Computed values

- LaAgCuZn3 (P-6m2, hexagonal), neutral helium in an interstitial position (He_i), relative to the pure elements, supercell of 36 atoms: BEEF-vdW (remark: doubtful: it includes the strain energy of another functional's geometry) defect formation enthalpy ΔH_f 1.4 eV
- shandite-type Pd3Tl2S2: DFT-PBEsol density of states N(E) averaged over approximately E_F ± 0.4 eV 0.506 states/eV per atom
- CaRhZn (C2/m, monoclinic), cadmium on the zinc site (Cd_Zn), 1-in-12 replacement: DFT-r2SCAN a-axis length 9.185 angstrom, b-axis lattice constant 5.311 angstrom, c 5.681 angstrom, average bond length at the dopant site (6 nearest neighbors) 2.735 angstrom, relative change in volume per atom 1.264 %
- Sr2RhCuO6, (100) film, about 10 Å thick, with C for the outermost O: HISS (remark: doubtful) net magnetic moment μ 0.2 Bohr magnetons per atom
- AuCu6Sn5 (P-6m2, hexagonal), manganese on the copper site (Mn_Cu) (site 1 of 3), 1-in-18 replacement: DFT-PBEsol density of states N(E) averaged over approximately E_F ± 0.4 eV 0.402 states/eV per atom, degree of spin polarisation around E_F -7.11 %, net μ_spin per cell 3.011 μ_B, highest spin magnetic moment among all atomic sites 2.834 μ_B
- LuAu3(100) surface (Pmmn, orthorhombic), d_slab = 4.9 Å: WC density of states N(E) averaged over approximately E_F ± 0.2 eV 0.347 states/eV per atom
- CsRbAuCl (R3m, rhombohedral), strontium on the rubidium site (Sr_Rb), 1-in-7 replacement: DFT-r2SCAN a-axis length 4.806 angstrom, c 24.72 angstrom, average bond length at the dopant site (6 nearest neighbors) 3.052 angstrom, relative change in volume per atom -2.204 %
- NiCo2S4 (nickel cobalt sulfide) (Fd-3m, cubic), neutral vacancy on the nickel sublattice (V_Ni), 28-atom simulation cell: DFT (LDA) density of states N(E) averaged over approximately E_F ± 0.4 eV 0.641 states/eV per atom
- MgGa (P-6m2), (11-20) surface, 4.7 Å film: DFT-HSE06 calculated bandgap energy 0.0 eV
- MgTl2SnTe4 (I-42m, tetragonal), neutral tin self-interstitial (Sn_i), relative to the pure elements, supercell of 32 atoms: DFT-HSE06 (remark: doubtful) defect formation enthalpy ΔH_f 2.1 eV
- HfIr8 (I4/mmm), (110) surface, 11.6 Å film: TASK calculated bandgap energy 0.0 eV
- Cd4Zn2S5Se (P3m1, trigonal), gold on the cadmium site (Au_Cd) (site 1 of 4), 1-in-12 replacement: DFT-PBEsol (remark: doubtful: the moment doesn't fit the electron count, so bands are partly filled on this k-mesh) calculated widest gap in the density of states around E_F 0.204 eV, calculated HOMO-LUMO gap 0.000 eV
- ZnHfN2 (Fdd2): DFT-PBEsol (remark: doubtful: it relaxed to a cell whose proportions differ from the given one's by over 8%) median photon energy of the optical transitions 5.875 eV
- TiPd3(100) surface (I4/mmm, tetragonal), d_slab = 3.9 Å: r²SCAN+rVV10 surface energy σ 2.2 J/m²
- Hf4SSeTe6 (Pm), neutral O interstitial, 24-atom cell: r²SCAN+D3(BJ) displacement d_max of the most displaced host atom 1.919 angstrom
- Ti2TaAl3 (Cmmm, orthorhombic): DFT (LDA) density of states N(E) averaged over approximately E_F ± 0.2 eV 0.690 states/eV per atom
- Mg5YPt (Cmcm, orthorhombic), copper on the magnesium site (Cu_Mg) (10-fold site), 1-in-30 replacement: DFT-HSE06 density of states N(E) averaged over approximately E_F ± 0.4 eV 0.394 states/eV per atom
- Mg3RhCu2In3, (10-10) thin film, ≈13-Å-thick layer with the outermost In substituted by Hg, indices in the ordered crystal's lattice basis: DFT-r2SCAN vacuum work function 4.1 eV
- BaPdP(11-20) surface (P63/mmc, hexagonal), d_slab = 4.2 Å: DFT-r2SCAN vacuum work function 2.7 eV
- NbPt7 (C2/m, monoclinic), neutral vacancy on the platinum sublattice (V_Pt) (next to 1 Nb and 11 Pt), 32-atom simulation cell: r²SCAN+SOC density of states N(E) averaged over approximately E_F ± 0.4 eV 0.816 states/eV per atom
- MgTe (R3m): DFT-HSE06 calculated widest gap in the density of states around E_F 3.301 eV, calculated HOMO-LUMO gap 3.301 eV; vs observed: MgTe (phase not stated): band gap 3.49 eV
- Sb4Te3 (R-3m, rhombohedral), beryllium on the antimony site (Be_Sb) (6-fold site), 1-in-16 replacement: DFT-HSE06 energy of substitution -0.1 eV
- ScRhGe (P-62m): DFT-r2SCAN heat of formation -1.1 eV atom⁻¹
- purple plague (AuAl2) (Fm-3m, cubic), lead on the aluminum site (Pb_Al), 1-in-16 replacement: HSEsol density of states N(E) averaged over approximately E_F ± 0.4 eV 0.246 states/eV per atom
- Ag2BiSbO2S2 (Imma, orthorhombic): rev-vdW-DF2 (remark: doubtful: the cell and its end members may not have kept one structure) formation energy referenced to the P4/nmm phases of AgBiOS and AgSbOS -10.68 meV per atom
- Zr8Au (I4/mmm), (001) surface, 8.4 Å film: mBEEF density of states N(E) averaged over approximately E_F ± 0.2 eV 0.949 states/eV per atom
- CdCl2-type cobalt chloride (R-3m, rhombohedral), 2D sheet, number of layers: 3: DFT (LDA) vacuum work function 6.1 eV
- MgCu3S2Te2 (C2, monoclinic): SevenNet-0 (machine-learned potential) Debye temperature Θ_D from the average sound velocity 194.4 K
- LaCu2BiO2Se2 (P4mm, tetragonal): DFT-HSE06 calculated widest gap in the density of states around E_F 1.022 eV, calculated HOMO-LUMO gap 1.022 eV
- Fe8CoNi (P3m1, trigonal), aluminum on the iron site (Al_Fe) (site 5 of 8), 4.17% Al substitution: DFT-PBEsol (remark: doubtful) a-axis length 2.443 angstrom, c 19.56 angstrom, average bond length at the dopant site (12 nearest neighbors) 2.459 angstrom, relative change in volume per atom 1.575 %
- InTe (indium monotelluride) (I4/mcm, tetragonal), strontium on the indium site (Sr_In) (4-fold site), 1-in-16 replacement: DFT-PBEsol (remark: doubtful) energy of substitution -2.0 eV
- alpha-tin, ruthenium substitutional (Ru_Sn), 1-in-32 replacement: DFT-PBEsol density of states N(E) averaged over approximately E_F ± 0.4 eV 0.212 states/eV per atom